Calculated properties

HSE06 hybrid DFT run on H-type La₂Si₂O₇, arsenic-on-silicon substitution, crystallographic site 2i, (x, y, z) = (0.16, 0.81, 0.09) finished: transition level above valence band (+1/-1) = 3.83 eV, transition level below conduction band (+1/-1) = 3.05 eV, transition level above valence band (-1/-3) = 5.24 eV, transition level below conduction band (-1/-3) = 1.64 eV